First-principles data

Task: estimate the HSE06 result for the (110) face of YScPt₂ in Fm-3m (7.1 Å slab).
Answer: calculated E_gap 0.00 eV

Q: What does HSE06+D3(BJ) give for ordered In₀.₅Ga₀.₅Te₀.₅S₀.₅ in Pm (remark: doubtful: it includes the strain energy of another functional's geometry)?
A: The formation energy referenced to the R3m phases of Ga₂TeS and In₂TeS is 12.22 meV atom⁻¹.

Task: estimate the HSEsol result for the (0001) face of Au₂CuZn₄ in R-3m (6.8 Å slab) (remark: doubtful).
Answer: DOS within ~0.2 eV of EF 0.217 states/eV per atom

Task: estimate the r²SCAN+D3(BJ) result for In substituting for Ge (site 1 of 2) in GeS2 in Fdd2 (1 in 12) (remark: doubtful: it includes the strain energy of another functional's geometry).
Answer: ΔE_sub 0.52 eV

Q: What does HSE06 give for a neutral Zn-on-Ga antisite defect (Zn_Ga) in ZnGaAlSe₃Te in P1 (relative to the pure elements, supercell of 35 atoms) (remark: doubtful: it includes the strain energy of another functional's geometry)?
A: The E_f is 1.15 eV.

Task: estimate the r²SCAN result for an As-on-Si substitution (As_Si) (site 5 of 8) in GeSi₄C₂ in Cm (sublattice concentration 1/24).
Answer: cell length a 5.872 angstrom, b-axis lattice constant 3.390 angstrom, cell length c 20.38 angstrom, average bond length at the dopant site (4 nearest neighbors) 2.313 angstrom and ΔV_atom/V_atom 0.373 %

Q: What does PBEsol+DMFT give for Ti₂Mo₂CN₃ in P3m1?
A: The largest lasting magnetic moment of any d shell in the paramagnetic regime is 0.146 Bohr magnetons and the maximum equal-time d-shell moment is 1.687 Bohr magnetons.

Q: What does optB86b-vdW give for Zr2Sb in I4/mmm?
A: The DOS within ~0.2 eV of EF is 0.736 states/eV per atom.

Task: estimate the PET-OMat-S (machine-learned potential) result for Co₂In₃ in P-3m1.
Answer: second-order elastic constant C44 47.75 GPa, Hill-averaged Poisson ratio 0.291, polycrystalline longitudinal elastic wave velocity vl 4.322 km/s, polycrystalline transverse sound velocity 2.348 km/s and Debye temperature from elastic constants 297.9 K

Q: What does PET-OMat-S (machine-learned potential) give for ordered Hf₂Ge₀.₅Si₀.₅ in I422?
A: The second-order elastic constant C44 is 108.5 GPa, the Hill-averaged Poisson ratio is 0.226, the polycrystalline longitudinal elastic wave velocity vl is 4.622 km/s, the polycrystalline transverse sound velocity is 2.749 km/s and the Debye temperature from elastic constants is 339.1 K.

Task: estimate the EV93 result for CdPbSn₂Be₂Se₆ in Pm (remark: doubtful: so small a gap may close between the k-points).
Answer: calculated E_gap 0.10 eV

Q: What does HSE03 give for the (11-20) face of BaSrPdAl in R3m (6.6 Å slab)?
A: The vacuum work function is 2.61 eV.